First-principles data

At the DFT (r2SCAN) level, Mn<sub>2</sub>BeB (manganese beryllium boride) (Amm2, #38) shows a rigidity modulus of 138 GPa and a modulus of elasticity of 316 GPa.
At the AMSET without the carriers' screening of phonons (r2SCAN's bands fitted to HSE06's, with spin-orbit coupling) level, Sr<sub>4</sub>BiAsO (I4mm, #107) shows a polar optical phonon (POP) fraction of intrinsic electron scattering at 600 K of 98 %, a best-to-worst-axis S²σ ratio at 600 K from AMSET, at the electron concentration that maximizes the best-axis S²σ of 8.4, a maximum n-type power factor along the best axis at 600 K (AMSET) of 4.7 μW/(cm K²), an electrical conductivity at an electron concentration of 10¹⁹ cm⁻³ and 600 K (AMSET) of 34 S/cm and an AMSET carrier mobility at an n-type doping level of 10¹⁹ cm⁻³ and T = 600 K of 21 cm²/Vs.
According to Boltzmann transport with scattering in proportion to the density of states (r2SCAN's bands fitted to HSE06's, with spin-orbit coupling), ZnAl<sub>2</sub>SnN<sub>4</sub> (zinc aluminum tin nitride) (I-4, #82) (temperature: 600, bands: hse06, doping: 21) has a thermoelectric power for 10²¹ holes/cm³ at 600 K assuming a relaxation time inversely proportional to the density of states of 117 μV/K.
At the DFT (r2SCAN) level, V<sub>2</sub>CH (R-3m, #166) shows a net magnetization of 0.00 μB/atom.